Computed values

| crystal | system | theory | remark | thermodynamic threshold (T = 0 K) [eV] |
|---|---|---|---|---|
| NH2⁻ + AlH(NH2) fragmentation channel in DEA to gaseous AlH(NH2)2 | - | B2GP-PLYP-D3(BJ)//ωB97X-D3(BJ) | not checked against measurements | 3.92 |
| electron-impact ionization of GaH3(PH3)(g) with fragmentation (ion: GaH3⁺ as weakly associated fragments, neutral: PH3, outgoing electrons: 2) | - | r2SCAN-D4//ωB97X-D3(BJ) | not checked against measurements | 10.72 |
| gas-phase ion-pair formation e⁻ + MgH(OMe) → Mg(OMe)⁺ + H⁻ + e⁻ | - | CCSD(T)//ωB97X-D3(BJ) | not checked against measurements | 9.57 |
| the gas-phase ion-pair formation e⁻ + Si(CF3)F2 → Si(CF3)F⁺ + F⁻ + e⁻ | - | B2GP-PLYP-D3(BJ)//ωB97X-D3(BJ) | not checked against measurements | 11.37 |
| gas-phase dissociative electron attachment e⁻ + SnMe3(SiMe3) → SnMe3⁻ + SiMe3 | - | B2GP-PLYP-D3(BJ)//ωB97X-D3(BJ) | not checked against measurements | 1.42 |
| ionizing electron–InH3(CO) collision producing InH3 + CO⁺ + 2e in the gas phase | - | B2GP-PLYP-D3(BJ)//ωB97X-D3(BJ) | not checked against measurements | 14.28 |
| AsO⁺ + I + 2e⁻ channel in electron ionization of gaseous AsOI | - | PBE0-D3(BJ)//ωB97X-D3(BJ) | not checked against measurements | 10.78 |
| reaction GaH3(CO)(g) + e⁻ → GaH3⁻(g) + CO(g) | - | PBE0-D3(BJ)//ωB97X-D3(BJ) | not checked against measurements | 0.01 |
| gas-phase dissociative ionization e⁻ + GaBr3(SMe2) → GaBr3 + Me2S⁺ + 2 e⁻ | - | B2GP-PLYP-D3(BJ)//ωB97X-D3(BJ) | not checked against measurements | 9.71 |
| electron-induced dipolar dissociation of gaseous WO(NH2)2 into WO(NH2)⁺ and NH2⁻ | - | ωB97M-V//ωB97X-D3(BJ) | not checked against measurements; a ground state's spin is unsure | 11.69 |
| ionizing electron–ScH2(OH) collision producing ScH2 + OH⁺ + 2e in the gas phase | - | r2SCAN-D4//ωB97X-D3(BJ) | not checked against measurements | 18.49 |
| YO⁺ + Cl + 2e⁻ channel in electron ionization of gaseous YOCl | - | B2GP-PLYP-D3(BJ)//ωB97X-D3(BJ) | not checked against measurements | 10.79 |
| gas-phase dissociative ionization e⁻ + ZrCp(NMe2)3 → Zr(NMe2)3⁺ + Cp + 2 e⁻ | - | B2GP-PLYP-D3(BJ)//ωB97X-D3(BJ) | not checked against measurements | 9.38 |
| gas-phase dissociative ionization e⁻ + MgCl(OtBu) → MgCl + OtBu⁺ (rearranged) + 2 e⁻ | - | ωB97M-V//ωB97X-D3(BJ) | not checked against measurements | 9.98 |
| the gas-phase dissociative electron attachment e⁻ + WOBr → WO + Br⁻ | - | PBE0-D3(BJ)//ωB97X-D3(BJ) | not checked against measurements; a ground state's spin is unsure | 0.83 |
| dissociative electron ionisation of an isolated GeCl(OH)3 molecule giving neutral Ge(OH)3, Cl⁺ and 2 outgoing electrons | - | ωB97M-V//ωB97X-D3(BJ) | not checked against measurements | 17.08 |
| the gas-phase dissociative electron attachment e⁻ + Al(SiMe3)Cl → AlCl + SiMe3⁻ | - | B2GP-PLYP-D3(BJ)//ωB97X-D3(BJ) | not checked against measurements | 0.33 |
| gas-phase RuCl2⁺ production via e⁻ + RuCl2(OH) → RuCl2⁺ + OH + 2e⁻ | - | PBE0-D3(BJ)//ωB97X-D3(BJ) | not checked against measurements; a ground state's spin is unsure | 12.09 |
| MoOF⁺ + O + 2e⁻ channel in electron ionization of gaseous MoO2F | - | ωB97M-V//ωB97X-D3(BJ) | not checked against measurements; unsure, as CCSD(T) disagrees | 14.49 |
| ionizing electron–Zr(OH)3 collision producing Zr(OH)2 + OH⁺ + 2e in the gas phase | - | B2GP-PLYP-D3(BJ)//ωB97X-D3(BJ) | not checked against measurements; a ground state's spin is unsure | 18.68 |
| dissociative attachment process e + H2NCH2CH2NH2 → H⁻ + NH2CHCH2NH2 in the gas phase | parent molecule: ethylenediamine | PBE0-D3(BJ)//ωB97X-D3(BJ) | not checked against measurements | 3.06 |
| gas-phase dissociative electron attachment e⁻ + BMe2(NHMe) → BMe(NHMe) + CH3⁻ | - | ωB97M-V//ωB97X-D3(BJ) | not checked against measurements | 4.41 |
| the gas-phase dissociative ionization e⁻ + AlH2 → AlH⁺ + H + 2 e⁻ | - | ωB97M-V//ωB97X-D3(BJ) | not checked against measurements | 10.12 |
| gas-phase dissociative ionization e⁻ + SiH(vinyl) → Si(vinyl) + H⁺ + 2 e⁻ | - | ωB97M-V//ωB97X-D3(BJ) | not checked against measurements | 16.70 |
| dissociative attachment process e + SiHFClI → I⁻ + SiHFCl in the gas phase | - | B2GP-PLYP-D3(BJ)//ωB97X-D3(BJ) | not checked against measurements | 0.31 |
| negative-ion formation pathway Sn(OAc) + e⁻ → OAc⁻ + Sn in the gas phase | - | B2GP-PLYP-D3(BJ)//ωB97X-D3(BJ) | not checked against measurements; an atom's spin-orbit lowering may be too small | 0.89 |
| the gas-phase dissociative electron attachment e⁻ + GaMe3(C2H4) → GaMe3⁻ + C2H4 | - | CCSD(T)//ωB97X-D3(BJ) | not checked against measurements | 0.33 |
| dissociative electron ionisation of an isolated TeO2Br2 molecule giving neutral TeOBr2, O⁺ and 2 outgoing electrons | - | CCSD(T)//ωB97X-D3(BJ) | not checked against measurements | 15.68 |
| gas-phase dissociative electron attachment e⁻ + SiH3(OSiMe3) → SiH3 + OSiMe3⁻ | - | B2GP-PLYP-D3(BJ)//ωB97X-D3(BJ) | not checked against measurements | 2.59 |
| the gas-phase dissociative ionization e⁻ + SbS → Sb + S⁺ + 2 e⁻ | - | r2SCAN-D4//ωB97X-D3(BJ) | not checked against measurements | 14.09 |
| dissociative electron ionisation of an isolated RuI2(CO)2 molecule giving neutral RuI(CO)2, I⁺ and 2 outgoing electrons | - | PBE0-D3(BJ)//ωB97X-D3(BJ) | not checked against measurements; includes a large, rough spin-orbit shift | 12.49 |
| gas-phase dissociative electron attachment e⁻ + Si(NHMe) → Si⁻ + NHMe | - | PBE0-D3(BJ)//ωB97X-D3(BJ) | not checked against measurements | 2.66 |